First-principles data

compound & case & method & remark & energy measured from the AbA BcA registry [meV per unit cell] & vdW gap d_vdW (atomic plane to atomic plane) [angstrom] & potential step (top vacuum minus bottom vacuum) [mV] \\
\hline
bilayer of PtSSe (Se-Pt-S from the bottom) on H-MoTe2 with its upper layer shifted 5/12 of the cell's long diagonal from AbA AbC stacking & sites lettered from the bottom, anions in capitals, strained to a common lattice, AbA BcA is at 1/3 & r2SCAN+rVV10 & not checked against measurements & 11.33 & 3.409 & -892.7 \\